First-principles data

* LaIrSbO6 (space group P312), (11-20) surface, 5.3 Å film: PBEsol largest atomic spin magnetic moment 0.376 μB
* RhBr3, S substituting for Br in a sheet, 1 in 24: r2SCAN+D3(BJ)-ATM net μ$_{spin}$ per cell 1 μB, largest atomic spin magnetic moment 0.443 μB